We ran PBEsol (partly with r2SCAN force constants) + T-matrix and Boltzmann transport on a hydrogen interstitial defect (H_i) in Si (net charge -1 per defect, number density 1 x 10^20/cm^3, scattering by free charge carriers excluded) (remark: the same calculation in r2SCAN missed its lab check on dopants that give free carriers; from a small supercell, whose images affect the defect strongly) and found that its phonon thermal conductivity at room temperature including only the defect's force-constant perturbation and not its mass is 99.0 W m⁻¹ K⁻¹.

When an O atom (bonded to 2 Si at 1.62 to 1.64 Å with an angle of 142°; 3.5 Å into the amorphous SiO2 from the electrode's outer plane) in a stack of amorphous SiO2 film with TiN(001) top and bottom electrodes and 1.7 × 10¹⁴ cm⁻² of extra oxygen is calculated with PBEsol ΔSCF on r2SCAN geometries (remark: atoms' shifts narrowly missed their lab check; one small model of the interface; the shift's zero is unsure by a few tenths of an eV), the ΔEB(O 1s) relative to the a-SiO2 average taken 3–5.5 Å from the metal electrode is 0.11 eV, the initial-state contribution to the O 1s core-level shift relative to the mean line in the amorphous SiO2 at 3 to 5.5 Å from the metal is 0.02 eV and the final-state term of ΔEB(O 1s) relative to the mean line 3–5.5 Å from the metal in a-SiO2 is 0.09 eV.

We ran rev-vdW-DF2//r2SCAN+rVV10 on the reaction Mo(CO)2* + CO(g) → Mo(CO)3* at the added Mo atom (originally bonded to 4 Mo) on Mo(110) with an adatom (1.75 nm² cell) (remark: not checked against measurements; a state may be metastable; a structure isn't fully relaxed) and found that its ligand-uptake reaction energy is -2.28 eV.

We ran r2SCAN+rVV10 on isolated scandium atom on a free-standing hexagonal BN monolayer with a single boron vacancy (remark: not checked against measurements; leaving the opening costs more) and found that its penetration barrier through the sheet from the landing site is 2.14 eV.

We ran scalar-relativistic ωB97M-V on an isolated pair of neutral Fe and Ru atoms (lowest electronic state found, spin-unrestricted) (remark: unlike r2SCAN's) and found that its net unpaired electron count at an internuclear distance of 1.5 Å is 0.00 and its net unpaired electron count at an internuclear distance of 1.6 Å is 2.

When the reaction CH2OH* → CHOH* + H* on Ir(211) is calculated with r2SCAN+rVV10//rev-vdW-DF2 (remark: not checked against measurements), the energy change of the surface reaction, each species adsorbed on its own is -0.60 eV.

When a Zn atom (bonded to 4 O; 3.34 Å from the defect) at an O vacancy holding two H (charge 0; as two H on metals; the missing O was bonded to 2 Ga and 1 Zn; nearest metals Ga at 1.7 Å, Zn at 2.0 Å, Ga at 2.0 Å, Ga at 3.1 Å and In at 3.4 Å) in amorphous InGaZnO_x (In/Ga/Zn molar ratio 1/3/2) is calculated with HSE06 on r2SCAN geometries (remark: such values missed their lab check; a learned potential made the glass; the sign means little, as η is near 1), the ⁶⁷Zn quadrupole coupling constant (C_Q) is -25.2 MHz.

When a pair of neutral Al and Br atoms in vacuum (zero of energy at infinitely separated atoms, lowest electronic state obtained) is calculated with scalar-relativistic MP2 (remark: not checked against measurements), the two-body interaction energy at 0.5 Å separation is 939.6 eV, the two-body interaction energy at 0.6 Å separation is 541.3 eV, the two-body interaction energy at 0.7 Å separation is 314.3 eV, the two-body interaction energy at 0.8 Å separation is 192.5 eV, the two-body interaction energy at 0.9 Å separation is 124.4 eV and the two-body interaction energy at 1 Å separation is 83.39 eV.

We ran RPBE on r2SCAN geometries on Ir on Ta's site in amorphous TaC (mean over sites) (remark: not checked against measurements; a learned potential made the glass) and found that its substitutional formation energy referenced to bulk Ir and bulk Ta is 1.83 eV.

We ran LAK on r2SCAN geometries on an In atom (bonded to 6 O; 3.92 Å from the defect) at an O vacancy (charge 0; the missing O was bonded to 2 In, 1 Ga and 1 Zn; nearest metals In at 1.5 Å, In at 1.7 Å, Ga at 2.3 Å, Zn at 2.9 Å and Ga at 3.4 Å) in amorphous InGaZnO_x (In/Ga/Zn molar ratio 3/1/2) (remark: such values missed their lab check, which had only other elements; a learned potential made the glass; includes a lasting rearrangement of the glass) and found that its ¹¹⁵In NQCC (C_Q) is 244 MHz.

When a neutral In atom on Si's site in clean Si(001)-2×1, with its top two layers of Ge (2.36 nm² cell) is calculated with HSE06-D3(BJ)//r2SCAN+rVV10 (remark: r2SCAN+rVV10 missed its lab check; includes a rearrangement of the surface), the E(layer 3, under a dimer row) − E(layer 9) is -0.87 eV and the fourth-layer segregation energy under a dimer row, referenced to the ninth layer, negative if favourable is -0.36 eV.

When AlN in P6_3mc, #186 (hexagonal wurtzite, shear plane (11-20), shear direction [0001], cell otherwise free to deform) is calculated with PBEsol, the true (Cauchy) shear stress when sheared by 21% is 21.2 GPa and the true (Cauchy) shear stress when sheared by 24.5% is 23.4 GPa.